{"compound": "IrNiCu", "space_group": "I4mm", "method": "OFR2", "heat of formation [eV per atom]": 0.10}
{"compound": "Co3SiAl2", "space_group": "P4/mmm", "method": "HSE06", "atomic volume [Å^3/atom]": 11.1}
{"compound": "BrCl7Sr4", "space_group": "Pm, no. 6", "method": "PBEsol", "bulk modulus B0 [GPa]": 22}
{"compound": "Br3ClIn2Pd", "space_group": "Amm2, no. 38", "method": "BLYP", "average electron effective mass [m_0]": 0.91}
{"compound": "Na2HfF6", "space_group": "P-62m", "method": "r²SCAN+D3(BJ)-ATM", "low-frequency dielectric constant": 8.7}
{"compound": "Ba2O6PbSn", "space_group": "C2/m, no. 12", "system": "+2% uniaxial deformation along [100]", "method": "vdW-DF-cx", "calculated minimum direct energy gap [eV]": 0.404}
{"compound": "3R-CuLaO2", "system": "+1.2% (0001) biaxial strain", "method": "r2SCAN", "ΔE vs. the undeformed cell [meV per atom]": 2.743, "mean in-plane stress σ∥ (positive = tensile) [GPa]": 1.996}
{"compound": "As2S5SeSn3", "space_group": "P1, no. 1", "system": "+0.5% (010) biaxial strain", "method": "PET-OMAD-S (machine-learned potential)", "lowest zone-center optical phonon frequency (negative if imaginary) [cm⁻¹]": 44.40}